Formula & Space group & System & Theory & Remark & Result \\
\hline
EtSH adsorbed on fluorinated MgO(111), with 13.1 bridging F per nm² & - & molecular adsorbate, areal density 1.09 nm⁻² & rev-vdW-DF2//r2SCAN+rVV10 & not checked against measurements & ΔE$_{ads}$ (negative means binding) -0.22 eV \\
surface-hydroxylated α-Al$_{2}$O$_{3}$(0001) with bridge-bonded OH at an areal density of 15.3 nm⁻² & - & band of the Al-O stretch of OH bonded to two Al (mixed with the bend of OH bonded to two Al; the lower in wavenumber of 2 such; one mode per cell) at the reacting site after the step O-H* + Hf(MeCp)2Me(OMe) → O-Hf(MeCp)2(OMe)* + CH4, lateral cell size 1.4 nm² & PBEsol & not checked against measurements; the product may have lower forms; less sure, as it couples to atoms that were held; rough, from few k-points & sum of the two in-plane components of the infrared intensity per cell 170 km/mol \\
gaseous Si(OMe)2(OiPr) & - & name: isopropoxodimethoxosilicon & binary-encounter-Bethe (BEB) theory on Hartree-Fock orbitals with an ωB97M-V threshold & this method missed its lab check & peak value of the total electron ionisation cross-section Q$_{ion}$ 20.2 Å² \\
reaction Ti(N(CH3)2)2Cl2* → Ti(CH3NCH2)(N(CH3)2)Cl2* + H* on Si-terminated C54-TiSi2(111) precovered with 8.8 Si per nm² & - & simulation cell of 1.36 nm² in the surface plane & RPBE//rev-vdW-DF2 & - & apparent activation barrier, referenced to the gas-phase reactant 1.55 eV \\
GaN & - & P$_{\mathrm{N}}$–As$_{\mathrm{N}}$, charge +1, spin 1/2, about C1 symmetry, nucleus: Ga with 3 N at 1.92 to 1.93 Å and 1 As at 2.29 Å, 2.29 Å from the atom with the most spin, the lower in isotropic coupling's size of 2 such & HSE06 & the isotropic part lacks core polarization & isotropic hyperfine parameter a(⁶⁹Ga) -30.1 MHz; anisotropic part (A∥ − a$_{iso}$)/2 of the ⁶⁹Ga hyperfine interaction -1.27 MHz \\
single interstitial Ni atom in a-Al$_{3}$O$_{3}$N & - & charge state +1, E$_{F}$ at midgap, averaged over the lowest-energy site of each cell & DD-PBE0 on r2SCAN geometries & not checked against measurements; a learned potential made the glass; the glass settled further in some cells & formation energy with μ_Ni set to the energy of an isolated Ni atom -2.48 eV \\
interstitial O near the interface of amorphous HfO2 on amorphous InGaZnO4 & - & 0.8 Å into the amorphous HfO2 from interface 2, bonded to 1 Hf + 1 In + 1 O at charge 0, bonded to 3 Hf + 1 In at charge -2 & HSE06 & one site in one model & total spin magnetisation in charge state -2 0.00 μB; O–In bond length, the shortest bond of the O atom, in charge state -2 2.106 angstrom; partial charge of the oxygen atom from intrinsic atomic orbitals, charge state -2 -0.78 e \\
quartz (SiO$_{2}$) & P3$_{2}$21 & Li$_{\mathrm{i}}$–Al$_{\mathrm{Si}}$, charge -1, spin 1/2, about C1 symmetry, nucleus: Al with 4 O at 1.70 to 1.76 Å and 1 Li at 2.56 Å, part of the defect, 5.06 Å from the atom with the most spin & DD-PBE0 on HSE06 geometries & this charge is never the stable one & site spin magnetisation (Voronoi-cell integration) 0.000 electrons \\
MoO$_{2}$(acac)2 on Mo(110) with 4.6 O/nm² preadsorbed & - & 1.75 nm² cell, acac: acetylacetonate & rev-vdW-DF2 & this method missed its lab check on clean surfaces; an adsorbed state may be short-lived & coverage-induced change in adsorption energy from the clean surface (positive if weaker) 0.48 eV \\
H$_{3}$PO$_{4}$(aq) + Ti(OH)$_{3}$(OSiF$_{3}$)(aq) → SiF$_{3}$(OP(O)(OH)$_{2}$)(aq) + Ti(OH)$_{4}$(aq) & - & 1 M in pure H2O, no dissociation, no explicit solvent waters & r2SCAN-D4/SMD//B3LYP-D4 & checked against only a few measurements & ΔG$_{rxn}$ at 25 °C 39.7 kJ mol⁻¹ \\
a-InGaZnO$_{4}$ terminated by OH at an areal density of 6.9 nm⁻² & - & band of the umbrella of CH3 bonded to Sn (3 modes per cell) at the reacting site before the step O-SnMe3* + H2O → O-SnMe2(OH)* + CH4 (earlier: SnMe4 binds at O-H and loses Me as CH4), lateral cell size 1.2 nm² & PBEsol & such values missed their lab check in r2SCAN+rVV10; one small patch, and a learned potential made the glass & harmonic vibrational frequency (intensity-weighted average) 1145 1/cm \\
a single Au adatom at an A step (with a square microfacet) of Rh(111) & - & - & PBEsol & the same calculation in r2SCAN+rVV10 missed its lab check on metal adatoms & adsorption energy at the step foot, relative to the free atom (negative = bound) -4.164 eV \\
aqueous [Cu(C6H4N3)2]⁻ & - & linear, singlet, ligand bound by 2 ring N; ligand, in any protonation state: benzotriazole & B3LYP-D4/C-PCM with no outer waters & - & copper–ring nitrogen bond length 1.879 angstrom \\
Ta2Si & I4/mcm & free-standing 0.63 nm diameter [100] nanowire, 12 atoms per repeat, as Ta8Si4 & r2SCAN & not checked against measurements; magnetic here, unlike the bulk, perhaps spuriously & per-atom excess energy E$_{exc}$ vs. bulk (0 K) 1.830 eV/atom; excess energy per unit nominal surface area at 0 K 2.88 J/m² \\
a parallel bilayer of H-WTe2 in AbA BcB stacking & - & sites lettered from the bottom, anions in capitals & rev-vdW-DF2 with spin-orbit coupling & not checked against measurements & VBM energy at K with the top-side vacuum level set to zero -4.635 eV; projected weight of the highest-energy valence band state on layer 1 from the bottom 2 %; projected weight of the highest-energy valence band state on layer 2 from the bottom 98 %; vacuum-aligned CBM at fractional position 0.60 along Γ→K (top-side vacuum reference) -3.912 eV; contribution of layer 1 from the bottom to the conduction band minimum 63 %; contribution of layer 2 from the bottom to the conduction band minimum 37 % \\
bare (110) face of AlAs & - & band of the C-C stretch of CH3 bonded to C (the lower in wavenumber of 2 such; one mode per cell) at the reacting site after the step AsH2C(CH3)3(g) → AsHC(CH3)3* + H* (at two bonded surface atoms (bare Al and bare As)), lateral cell size 1.4 nm² & r2SCAN+rVV10 & the product may have lower forms & average length of the stretching bonds 1.524 angstrom; Cartesian harmonic force constant k coupling the two atoms along their bond 17.4 eV/Å² \\